Calculated properties

DFT (r2SCAN) run on monoclinic La₄N₂O₃ (space group No. 12) (remark: doubtful) finished: m_h* (harmonic average over directions) = 1.360 m_e
DFT (r2SCAN) run on ZrNb3C4 (space group Pm-3m) (remark: without LO-TO splitting) finished: highest-frequency Γ mode without LO–TO splitting = 646 cm-1
DFT (r2SCAN) run on tetragonal Ag₂ZnHfTe₄ (space group No. 121) finished: min. optical phonon freq. at Γ (imag. as negative) = 33.05 cm-1
DFT (PBEsol) run on monoclinic ScInF₄ (space group No. 15) finished: S-wave velocity of the polycrystalline material = 2.184 km/s, Debye temperature derived from elastic moduli = 283.4 K
DFT (PBEsol) run on hexagonal ZrWC (space group No. 189) finished: N(E) within ~0.2 eV of E_F = 0.710 states/eV per atom, shear modulus (VRH average) = 115.6 GPa, VRH-averaged elastic modulus E = 301.0 GPa, C11 = 368.0 GPa, C12 = 230.2 GPa, C13 = 156.6 GPa
DFT (LDA) run on rhombohedral SrGeS₂ (space group No. 166) finished: min. optical phonon freq. at Γ (imag. as negative) = 65.60 cm-1
DD-RSH-CAM run on BaGaTaO5 (space group C2/c) finished: computed band gap = 6.5 eV
HISS run on hexagonal BaSrMg₄Ag₆ (space group No. 191), (101̄0) biaxial strain, ε = +3% finished: computed band gap = 0.0 eV